DFT results

Mg1 Pt2 Zn2 (P4/mbm) by r²SCAN => reflectivity (450 nm) 52 %, reflectivity (550 nm) 55 %, reflectivity (633 nm) 57 %, reflectivity (650 nm) 57 %
NaYGe2O6 (C2/c) by r²SCAN => average volume per atom 13.6 Å³/atom
sarcopside-type cobalt phosphate by r2SCAN+U => density of states effective mass for electrons 8.5 m_0, conduction band effective density of states N_c at 300 K 6.3e+20 cm⁻³, energy of the next same-spin conduction band above the lowest conduction band 0.00 eV, energy of the opposite-spin conduction band minimum above the CBM 0.18 eV, hole effective mass 7.8 m_0, density-of-states mass m_d* for holes 6.4 m_0
TlSc2I6 (C2/m) by r2SCAN+rVV10 => average Bader volume of Tl 33.1 Å³, average Bader volume of Sc 12.3 Å³, average Bader volume of I 49.5 Å³